DFT results

crystal & symmetry & system & functional & remark & energy of substitution [eV] \\
\hline
monoclinic BeK2O2 & P21/c & Cl_O defect (next to 1 Be), sublattice concentration 1/16 & MACE-MPA-0 (machine-learned potential) & - & 1.33 \\
zinc silicate-V & - & Cu_Si defect, sublattice concentration 1/4 & r²SCAN+rVV10 & - & 8.89 \\
orthorhombic Mg3Sr4 & Cmmm & Ag_Mg defect, sublattice concentration 1/12 & r²SCAN & - & 0.11 \\
monoclinic indium niobate & P2/c & Mo_Nb defect, sublattice concentration 1/4 & OFR2 & doubtful: it includes the strain energy of another functional's geometry & 3.22 \\
triclinic AuSe6Br2 & P-1 & Te_Br defect, sublattice concentration 1/6 & PET-OMAD-S (machine-learned potential) & doubtful: it includes the strain energy of another functional's geometry & 0.63 \\
rhombohedral LaNa2O6I & R-3 & Cl_O defect, sublattice concentration 1/18 & HSE & doubtful & 1.38 \\
orthorhombic Pd5PtGeSi2 & Amm2 & Zn_Pd defect (site 3 of 3), sublattice concentration 1/20 & HSE & doubtful: it includes the strain energy of another functional's geometry & 0.80 \\
HMnNiO3 & Cmc21 & Au substituting for Mn, 1 in 4 & r²SCAN+rVV10 & - & 5.12 \\
hexagonal Ga3Pd2Ca & P6/mmm & Y_Ca defect, sublattice concentration 1/6 & r²SCAN & - & -0.65 \\
monoclinic Al2Sr3Ge4 & C2/m & Zn_Al defect, sublattice concentration 1/6 & r²SCAN & - & 0.28 \\
alpha′-InAg3 & - & Lu_Ag defect, sublattice concentration 1/24 & GGA-PBEsol & doubtful & -0.65 \\
tetragonal AlZn2Te4 & P-42m & Mn_Zn defect, sublattice concentration 1/8 & PET-OMat-S (machine-learned potential) & - & 0.39 \\